Simulation summary

At the r2SCAN+SOC level, Ru5CoTa2 (No. 139) (1.5 GPa) shows an electronic density of states near the Fermi level (within about 0.2 eV) of 1.045 states/eV per atom.
At the HSE06 hybrid DFT level, V2IrC (R3m) (-0.5% uniaxial strain along [11-20]) shows an electronic density of states near the Fermi level (within about 0.2 eV) of 0.244 states/eV per atom, a mean Fermi speed of 5.104 10⁵ m/s, an energy difference ΔE with respect to the unstrained lattice of 0.415 meV atom⁻¹ and a σ (uniaxial, tension positive) of -2.396 GPa.
At the DFT (PBEsol) level, Ag4Sr (No. 139) shows an electronic density of states near the Fermi level (within about 0.2 eV) of 0.333 states/eV per atom, a direction-averaged Drude plasma frequency of 5.800 eV, a basal-plane Drude plasma energy ħω_p of 5.900 eV, an ωp ∥ c of 5.596 eV, a direction-averaged ρλ of 13.68 10⁻¹⁶ Ω m² and a basal-plane ρλ of 13.04 10⁻¹⁶ Ω m².
At the LDA (VWN) level, Ti (Fddd) shows an electronic density of states near the Fermi level (within about 0.2 eV) of 2.111 states/eV per atom and a mean Fermi speed of 2.338 10⁵ m/s.
At the r2SCAN meta-GGA level, Al4Co3Ru (No. 123) shows an electronic density of states near the Fermi level (within about 0.2 eV) of 0.309 states/eV per atom.
At the LDA+SOC level, TaTiN2 (No. 164) shows an electronic density of states near the Fermi level (within about 0.2 eV) of 0.567 states/eV per atom and a mean Fermi speed of 3.421 10⁵ m/s.
According to vdW-DF3-opt2, Al3NiCo2 (No. 123) has an electronic density of states near the Fermi level (within about 0.2 eV) of 0.580 states/eV per atom.
According to SCAN, Sn2TiSe6 (No. 12) (under biaxial strain of -1% in the (001) plane) has an electronic density of states near the Fermi level (within about 0.2 eV) of 0.141 states/eV per atom.
At the DFT-LDA level, CsCl-type AlPd shows an electronic density of states near the Fermi level (within about 0.2 eV) of 0.311 states/eV per atom and a mean Fermi speed of 9.972 10⁵ m/s.
At the HSE06 hybrid DFT level, Pt2La2SbP (No. 156) shows an electronic density of states near the Fermi level (within about 0.2 eV) of 0.336 states/eV per atom.
At the DFT-LDA level, Ti2MoCu (Fm-3m) shows an electronic density of states near the Fermi level (within about 0.2 eV) of 0.774 states/eV per atom and a mean Fermi speed of 3.753 10⁵ m/s.
According to DFT-LDA, SrGa2Al4 (Cmmm) has an electronic density of states near the Fermi level (within about 0.2 eV) of 0.447 states/eV per atom.